Simulation summary

Calculations on Cu3TaAs2I2 (space group Cmm2) (at 3 GPa) with GGA-PBEsol yield a largest As–ligand distance in the first coordination shell of 2.471 angstrom and a relative change in volume ΔV/V0 of -7.675 %.